First-principles data

compound, symmetry, system, functional, remark, result, expt.
gas-phase ion-pair formation e⁻ + GaMe(SiMe3) → GaMe⁺ + SiMe3⁻ + e⁻, -, -, r2SCAN-D4//ωB97X-D3(BJ), not checked against measurements, thermodynamic threshold (T = 0 K) 8.34 eV, -
Ti + Rb system (two neutral atoms in free space), -, most stable electronic state found within the spin-unrestricted approach, scalar-relativistic r2SCAN, -, net number of unpaired spins at a separation of 0.7 Å 3; net number of unpaired spins at a separation of 0.8 Å 3; net number of unpaired spins at a separation of 0.9 Å 3; net number of unpaired spins at a separation of 1 Å 3; net number of unpaired spins at a separation of 1.1 Å 5; net number of unpaired spins at a separation of 1.2 Å 3, -
amorphous InGaZnO4 (cooled at 3 K/ps), -, "Ga atom (bonded to 4 O; 3.90 Å from the defect) at interstitial H (charge -1; as a hydroxyl; nearest metals Zn at 2.5 Å, Zn at 2.6 Å, Ga at 2.7 Å, Zn at 2.8 Å and Ga at 3.2 Å)", HSE06 on r2SCAN geometries, "such values missed their lab check; a learned potential made the glass; metals trap two of the electrons, and in HSE06 such forms are almost never as stable as charge +1; includes a lasting rearrangement of the glass", ⁷¹Ga quadrupole coupling constant (C_Q) 16.8 MHz, -
gaseous IrBr(CO)⁺, -, "doublet, cation of: bromo(carbonyl)iridium", ωB97X-D3(BJ), -, ZPE correction 0.256 eV, -
Σ65 (11 3 0)[001] symmetric tilt grain boundary in bcc Mo, -, -, LAK + Landauer transport, the same calculation in r2SCAN missed its lab check, AR 0.625 fΩ m²; 1 − T̄ (T̄ = mean electron transmission probability) 42.7 %; Landauer–Büttiker conductance per unit area 0.6820 ×10¹⁵ S/m², -
amorphous silicon oxycarbide with 9% C and no H (modelled as Si42C10O64), -, "reaction Si-O + H2O → Si-OH + H-O of one molecule with one Si-O bond, at one 1.63 Å bond picked as typical, with the attacked Si bonded to 3 O and 1 C, and the leaving O to 2 Si at an angle of 139° to the bond", r2SCAN on r2SCAN+rVV10 geometries, the same calculation in r2SCAN+rVV10 missed its lab check on reaction energies; the glass is a bond-switching model; other bonds change too, E(product) − E(empty glass) − E(free molecule) 0.55 eV, -
polar o-Hf₀.₅Zr₀.₅O₂ with 6.25% of the cations replaced by Ce, -, "(001) thin film under +1% epitaxial strain, equal biaxial, one Hf₁₅Zr₁₅Ce₂O₆₄ SQS supercell, single-domain, Cartesian 1 along the longest lattice vector of the polar cell, 3 along +P with fluorite as the zero of polarization", DFT (LDA), not checked against measurements, second-order elastic constant C11 363 GPa; second-order elastic constant C22 389 GPa; second-order elastic constant C33 363 GPa; second-order elastic constant C23 130 GPa; second-order elastic constant C13 118 GPa; second-order elastic constant C12 142 GPa, -
dissociation of adsorbed SiClF into SiF* and Cl* on Si-terminated CoSi₂(111), -, -, optB88-vdW//rev-vdW-DF2, not checked against measurements, ΔE_rxn (species adsorbed separately) 0.26 eV, -
zinc-blende BP, F-43m, "Ti on B's site, charge +1, Ti relaxed off the site, no free-carrier scattering, 1e20 defects/cm³, 300 K, relaxation-time approximation", PBEsol (partly with r2SCAN force constants) + T-matrix and Boltzmann transport, "the same calculation in r2SCAN missed its lab check on dopants that give free carriers; from a small supercell, whose images affect the defect strongly", phonon frequency at 50% cumulative lattice thermal conductivity 2.6 THz; phonon mean-free-path threshold below which 50% of heat conduction occurs 940 nm, -
reaction CH₃NH(a) → CH₃N(a) + H(a) on Al-terminated γ-TiAl(110), -, -, rev-vdW-DF2, not checked against measurements, ΔE_rxn (species adsorbed separately) -0.60 eV, -
Al7 In1 N8, Cm, "indium-site ruthenium (RuIn), alloy with an ordered atomic arrangement", DFT (r2SCAN), the spin is unsure, "m_loc(Ru), q = +2, PAW-sphere projection 0.64 μB; m_loc(Ru), q = 0, PAW-sphere projection 0.66 μB; m_loc(Ru), q = -2, PAW-sphere projection 2.03 μB", -
β-Ga2O3, C2/m, "K migration by the interstitial mechanism, path: the lowest for long-range travel along one line, charge +1", DFT (PBEsol), a rival form or path lies close; not checked against measurements, "migration volume (positive if pressure raises the barrier) 0.5 Å3; strain derivative of the migration barrier for biaxial strain in the (001) plane (tensile positive) -230 meV/%; strain sensitivity of the diffusion (migration) barrier, ∂Em/∂ε, uniaxial stress along [100], tension positive -87 meV/%", -
zinc-blende SiGe, -, "germanium-site boron neighboring a silicon vacancy (BGe–VSi), an ordered alloy, charge -1, spin 1, about C3v symmetry, nucleus: Ge with 4 Si at 2.40 to 2.41 Å, 4.08 Å from the atom with the most spin, mean of 3 alike", r2SCAN on HSE06 geometries, the ground state is unsure, atomic spin population (Voronoi partitioning) 0.026 electrons, -
4H-SiC, P63mc, "C on Si's site, 4H polytype, charge 0, C3v symmetry, atom: the defect's C, with 4 C as neighbours", DFT (r2SCAN), -, on-site force constant along the stiffest axis (all other atoms fixed) 21.4 eV/Å²; second-largest eigenvalue of the single-atom Hessian (all other atoms frozen) 21.0 eV/Å²; on-site force constant along the softest direction (all other atoms fixed) 20.7 eV/Å², -
clean W(110) surface, -, "reaction HfCp(NMe2)3 → C11H22HfN3* + H* (by C-H scission; HfCp(NMe2)3 = (cyclopentadienyl)tris(dimethylamido)hafnium) at a full inhibitor layer of methanethiol (bound by MeSH → CH3S* + ½ H2; 8.1 per nm²), less one molecule per cell,, in-plane cell area 1.48 nm², pressure of the gas 10 Pa", transition-state theory on rev-vdW-DF2//r2SCAN+rVV10, not checked against measurements; an unconfirmed saddle; the reference layer relaxed to a lower form; with estimated vibrations, lg of the reactive collision probability at the surface at 250 °C -27.4, -
gas-phase reaction Si(CH3)2(N(CH3)2)2 + Si(O)(OSiH3)3 → Si(CH3)2(N(CH3)2)(N(CH2)(CH3)) + Si(OH)(OSiH3)3, -, "second reactant: a molecular model of a non-bridging oxygen, which is an Si-O radical; surface modeled: silica", PW6B95-D3(BJ)//ωB97X-D3(BJ), not checked against measurements, 298 K reaction enthalpy -127.5 kJ mol⁻¹, -
α-cristobalite SiO₂(101) with a surface Cl concentration of 4.9 × 10¹⁴ atoms/cm², -, "etch step (*O)3SiCl + HF(g) → (*O)3SiF + HCl(g) (HF replacing Cl), cell area 1.63 nm²", transition-state theory on HSE06-D3(BJ)//r2SCAN+rVV10 with a ωB97M-V cluster correction, r2SCAN+rVV10 missed its lab check on barriers, "log10 reaction rate (s⁻¹ per free site, from gas, 1 Torr, 25 °C) -17.7; log10 reaction rate (s⁻¹ per free site, from gas, 1 Torr, 250 °C) -9.0; log10 reaction rate (s⁻¹ per free site, from gas, 1 Torr, 600 °C) -4.3; log₁₀ of the surface reaction rate constant k (s⁻¹) from the adsorbed state at 25 °C -11.1", -
"freestanding Hf₀.₅Zr₀.₅O₂ membrane with (100) faces and 6 cation layers, derived from the polar oIII polymorph (Pca2_1)", -, "polar axis c, Hf and Zr in alternate planes, with 1 × (3 O replaced by 2 N) on each face per 26 Å² cell", r2SCAN+rVV10, not checked against measurements, interlayer spacing between cation layers 1 and 2 (numbered from the positively polarized surface) 2.465 angstrom; interlayer spacing between cation layers 2 and 3 (numbered from the positively polarized surface) 2.593 angstrom; interlayer spacing between cation layers 3 and 4 (numbered from the positively polarized surface) 2.628 angstrom; interlayer spacing between cation layers 4 and 5 (numbered from the positively polarized surface) 2.596 angstrom; interlayer spacing between cation layers 5 and 6 (numbered from the positively polarized surface) 2.472 angstrom, -
"thermal ALD of Ru on Ru(0001) from RuCp2, then NH3", -, "doses: 10 Pa for 2 s then 100 Pa for 10 s, with 5 s purges", a mean-field microkinetic model on optB88-vdW//rev-vdW-DF2 (worse than guessing on published processes), "this model missed its lab check; the model has no sink for the precursor's carbon, so any that stays limits growth; no growth of Ru, with solid C favoured; that may be false, as this functional puts deposition too far uphill; the cycles swing, perhaps falsely, and their mean is taken", net Ru deposition per ALD cycle at 400 °C 0.070 atoms/nm², -
"aqueous InCl₂(H₂O)-PH₂ + HF reaction (In–P cleavage, InP cluster model)", -, "extra explicit waters: 3, etchant: 1 M, path: new group binds to the metal first", ωB97M-V/SMD//B3LYP-D4, this method missed its lab check; includes the metal's uptake of water; the metal may hold too few waters, electronic energy of the exit-channel complex relative to the separated-reactant asymptote -53.7 kJ mol⁻¹, -
zinc-blende ZnS, -, "sulfur-site phosphorus (PS), lowest-energy configuration for each charge state", DD-r2SCAN, not checked against measurements, "(-/0) charge transition level above the VBM 1.07 eV; pressure coefficient of ε(0/-1) − EV -9 meV/GPa; shift per unit pressure of the (0/-1) trap depth measured from the conduction band edge, EC − ET 70 meV/GPa", "ZnS (phase not stated): defect level above the valence band 550 meV, or 0.55 eV (for P, acceptor)"
reaction Rh(acac)(cod)* → Rh(CH3C(O)CHC(CH2)O)(cod)* + H* on Rh(111) precovered with 10.2 H per nm², -, "1.57 nm² cell, acac: acetylacetonate, cod: 1,5-cyclooctadiene", harmonic transition-state theory on RPBE//rev-vdW-DF2, "any barrier to entering the layer is left out; may be too fast, as any rise to the separated fragments isn't counted", "log₁₀ of the reaction probability per gas-surface collision at 300 °C, without blocking by the layer -20.2", -
an O vacancy near the interface of amorphous SiO2 on amorphous InGaZnO4, -, "1.5 Å into the amorphous SiO2 from interface 2, at a site bonded to 2 Si, Fermi level at the VBM of amorphous InGaZnO4, against O2 molecules", DFT (r2SCAN), one site in one model; includes a wider rearrangement of the stack; the carrier is trapped on other atoms nearby; a lower state of another sort isn't counted; not converged with the cell's size; not checked against measurements, E_f (q = 0) 4.89 eV, -
"surface reaction CH₂CH_ads → C₂H₂_ads + H_ads on RhAl(110), Al/Rh termination", -, -, RPBE//rev-vdW-DF2, not checked against measurements, ΔE_rxn (species adsorbed separately) -0.27 eV, -
rutile-type TiO₂ with 1 Te substituted for Ti per 8 formula units, -, "stress-free, space group Cm, the ideal rutile cell's axes a ≤ b", DFT (PBEsol), not checked against measurements, a-axis length 4.647 angstrom; lattice constant b 4.647 angstrom; c lattice parameter 2.997 angstrom; volume per formula unit 32.36 Å3; maximum deviation from 90° of the angles between lattice vectors 0.8 deg, -
Si, -, "zinc substitutional neighboring fluorine in an interstitial position (Zn_{Si}–Fᵢ), charge +1, spin 1, about Cs symmetry, nucleus: Si with 3 Si at 2.32 to 2.34 Å and 1 Zn at 2.44 Å, with the most spin", r2SCAN on HSE06 geometries, the ground state is unsure; not fully relaxed; sensitive to the k-mesh, atomic spin population (Voronoi partitioning) 0.212 electrons, -
(001)-oriented monoclinic HfO₂ on amorphous SiO₂, -, Hf atom (bonded to 6 O at 2.10 to 2.52 Å and 1 Hf at 3.81 Å; 1.9 Å from the defect's centre; 1.4 Å into the monoclinic HfO2 from the interface) at an O vacancy (charge -1; spin moment 1 μB; 1.5 Å into the monoclinic HfO2 from the interface) in a stack, PBEsol ΔSCF on HSE06 geometries, atoms' shifts narrowly missed their lab check; one small model of the interface; the frozen core made Hf's shifts 21% too large in test molecules, "initial-state contribution to the Hf 4f core-level shift relative to the same atom without the defect -0.87 eV; Hf 4f chemical shift due to final-state effects, relative to the same atom in the defect-free system -0.81 eV", -
homonuclear pair of neutral tantalum atoms in isolation, -, in the lowest electronic state located, scalar-relativistic r2SCAN, -, highest occupied one-electron energy level at an internuclear separation of 0.4 Å -3.44 eV; highest occupied one-electron energy level at an internuclear separation of 0.45 Å -3.16 eV; highest occupied one-electron energy level at an internuclear separation of 0.5 Å -2.13 eV; highest occupied one-electron energy level at an internuclear separation of 0.6 Å -4.81 eV; highest occupied one-electron energy level at an internuclear separation of 0.7 Å -5.07 eV; highest occupied one-electron energy level at an internuclear separation of 0.8 Å -5.94 eV, -
SrSnO₃ perovskite, -, "coherently strained (111) film, biaxial ε∥ = +2%, P21/c symmetry", DFT (LDA), not checked against measurements, strain energy with respect to the stress-free structure 41.4 meV per formula unit; mean in-plane stress σ∥ (tension positive) 5.3 GPa, -
Hf₀.₅Zr₀.₅O₂:Al (6.25 cat%) in the monoclinic P21/c phase with compensating V_O on 1.56% of sites, -, "epitaxial constraint: polar phase (001), biaxial strain -2%, orientation of lowest energy for this phase, 1 SQS, Hf₁₅Zr₁₅Al₂O₆₃", DFT (r2SCAN), not checked against measurements, calculated band gap Eg (counting any defect levels) 4.30 eV, -
"surface-bound MoOCl₄ on (001)-oriented, Mo/N-terminated beta-phase Mo₂N", -, -, detailed balance with unit sticking on optB88-vdW//rev-vdW-DF2, "the same calculation in rev-vdW-DF2 missed its lab check on binding energies; some starts fell apart, so it may be short-lived", "desorption rate constant at 200 °C, log10(k/s⁻¹) -47.9; desorption rate constant at 300 °C, log10(k/s⁻¹) -36.3; desorption rate constant at 400 °C, log10(k/s⁻¹) -28.2", -
an O vacancy in amorphous In-Zn oxide (In:Zn = 5:1), -, "174-atom sample no. 4, Fermi level at the conduction band minimum, against ½O2", HSE06 (relaxed in HSE06), a learned potential made the glass; not checked against measurements, "formation energy of the energetically most favourable site, charge +2 1.12 eV; formation energy of the energetically most favourable site, charge 0 2.13 eV", -